Formula; System; Theory; Remark; net Bader charge per unit area on the bottom WSi₂ layer [e/nm²]; Areal Bader charge density of the TiN [e/nm²]; Upper-WSi₂ net Bader charge per unit area [e/nm²]
7-atomic-layer Ti-terminated rock-salt TiN(111) interlayer between two C11b-type WSi₂(110) slabs; listed from the bottom up, matched at 3:7:3 surface cells, strained by up to 1%, each crystal's close-packed rows turned from the last one's by 19° then 19°; DFT (r2SCAN); an idealized interface; -6.3; 12.6; -6.3